Simulation summary

compound & symmetry & theory & result & experimental value \\
\hline
U8P3S4 & R-3m & r2SCAN meta-GGA & ρ 9.91 g/cm3; decomposition energy ΔE$_{d}$ (compound minus competing phases) 118 meV atom⁻¹; cohesion energy 5.76 eV per atom; DOS(E$_{F}$) 0.67 per eV per atom & - \\
RbSb & P2$_{1}$2$_{1}$2$_{1}$ & r2SCAN+rVV10 & ρ 4.11 g/cm3; decomposition energy ΔE$_{d}$ (compound minus competing phases) -41 meV atom⁻¹; cohesion energy 2.38 eV per atom & density 4.08 g/cm³ (X-ray) \\
Rb$_{3}$SiF$_{7}$ & Pm$\bar{3}$m & r2SCAN meta-GGA & ρ 3.58 g/cm3; decomposition energy ΔE$_{d}$ (compound minus competing phases) 59 meV atom⁻¹; cohesion energy 4.45 eV per atom & - \\
CsCo$_{2}$O$_{4}$ & I$\bar{4}$ & r2SCAN+U & ρ 3.81 g/cm3 & - \\
ZrNiBe & Pnma & r2SCAN meta-GGA & ρ 6.50 g/cm3; decomposition energy ΔE$_{d}$ (compound minus competing phases) 13 meV atom⁻¹; cohesion energy 5.10 eV per atom; DOS(E$_{F}$) 0.65 per eV per atom & - \\
SrN & C2/m & GGA-PBEsol & ρ 4.08 g/cm3; DOS(E$_{F}$) 0.42 per eV per atom & - \\
Th$_{6}$AuGe$_{2}$ & I4/mcm & r2SCAN meta-GGA & ρ 11.41 g/cm3; cohesion energy 5.74 eV per atom; DOS(E$_{F}$) 1.238 per eV per atom & - \\
LiCoFeO$_{3}$ & C2/c & r2SCAN+U & ρ 5.11 g/cm3; decomposition energy ΔE$_{d}$ (compound minus competing phases) 9 meV atom⁻¹ & - \\
CuZnTaSe$_{4}$ & I222 & vdW-DF-cx & ρ 5.99 g/cm3; decomposition energy ΔE$_{d}$ (compound minus competing phases) 100 meV atom⁻¹ & - \\
SrBiRuO$_{6}$ & P$\bar{3}$1m & r2SCAN meta-GGA & ρ 6.15 g/cm3; decomposition energy ΔE$_{d}$ (compound minus competing phases) 35 meV atom⁻¹; cohesion energy 4.60 eV per atom & - \\
Pd6In2Si & P-62m & r2SCAN meta-GGA & ρ 10.31 g/cm3; decomposition energy ΔE$_{d}$ (compound minus competing phases) 18 meV atom⁻¹; cohesion energy 4.38 eV per atom; DOS(E$_{F}$) 0.36 per eV per atom & - \\
ReO3-type iron trifluoride & Pm$\bar{3}$m & r2SCAN+U & ρ 3.27 g/cm3 & FeF3 (hexagonal): density 3.52 g/cm³ \\